## CaHfCl6 in R-3
r²SCAN results
calculated electronic band gap: 4.53 eV